| Compound | Space group | Theory | Formation energy [eV/atom] |
|---|---|---|---|
| Cs₂CrUO₁₂I₂ | P2₁/c, #14 | r2SCAN meta-GGA | -1.72 |